Fe2PtCo (space group Pmm2) by EAM (force field) -> cell volume per atom 11.9 A^3/atom
corundum-type indium oxide by HSE03 -> computed min. direct gap 2.709 eV [experiment: In2O3 (cubic, Ia-3): band gap 2.8 eV (direct)]
InGa<sub>2</sub>As<sub>3</sub> (space group P6<sub>3</sub>mc) by HSE06 hybrid DFT -> computed E<sub>gap</sub> 0.40 eV
ordered Hf<sub>0.25</sub>Zr<sub>0.75</sub>O<sub>2</sub> (space group Amm2), (001)-plane biaxial strain: -1% by r2SCAN meta-GGA -> CBM effective mass 0.90 m0
gadolinium oxytelluride (Gd<sub>2</sub>O<sub>2</sub>Te) (space group I4/mmm), keeping the La<sub>2</sub>O<sub>2</sub>Te lattice by DFT (PBEsol) -> largest on-site spin moment 6.888 μ_B
2H β-gallium selenide, applied [1-100]–[0001] shear of +1.12% by PET-OMat-S+D3(BJ) (machine-learned potential) -> ΔE vs. the undeformed cell 0.083 meV atom⁻¹, shear stress 0.094 GPa
ordered Ta<sub>0.5</sub>Nb<sub>0.5</sub>PO<sub>5</sub> (space group Pm) by r2SCAN meta-GGA -> computed min. direct gap 2.439 eV
MgPbO<sub>2</sub> (space group Amm2) by MACE-MPA-0+D3(BJ) (machine-learned potential) -> lowest optical phonon frequency at Γ (imaginary shown as negative) 61.55 1/cm